DFT results

zinc-blende GaAs in F-43m, P on Ga's site
functional: r2SCAN with HSE06 band edges
zero-phonon line energy E_ZPL for capture of a hole by the defect with charge 0: 0.85 eV
Franck–Condon shift for hole capture at charge 0: 0.20 eV
mean phonon energy of the q → q + 1 hole-capture transition with q = 0: 25 meV
lower bound on the HR factor for hole capture at charge 0: 7.9
ΔE_b (classical, nonradiative hole capture, q = 0): 0.55 eV
free-to-bound emission peak (radiative hole capture, initial q = 0): 0.66 eV

Lu2Sn2O7 in Fd-3m, Sn_i
functional: r2SCAN with HSE06 band edges
remark: further charges may be stable
ZPL position for electron capture by a center of charge +3: 2.33 eV
Franck-Condon shift d_FC for capture of an electron by a center of charge +3: 1.34 eV
mean phonon energy of the q → q − 1 electron-capture transition with q = +3: 50 meV
lower bound on the Huang–Rhys factor S for electron capture in charge state +3: 26.9
classical activation energy for non-radiative electron capture by a centre of charge +3: 0.19 eV
emission peak energy for radiative electron capture in charge state +3: 1.00 eV